DFT results

h-BN (space group P63/mmc), Mg on B's site next to O on N's site, at the measured lattice, charge -1, spin 1/2, about Cs symmetry, nucleus: B with 3 N at 1.48 to 1.51 Å, with the most spin by HSE (remark: in a test radical the isotropic part was over 25% off the all-electron value) => principal ¹¹B hyperfine value (smallest in size) 53.4 MHz, principal ¹¹B hyperfine value (middle in size) 53.6 MHz, principal ¹¹B hyperfine value (largest in size) 132 MHz, core-polarization part of the isotropic ¹¹B hyperfine coupling -33.2 MHz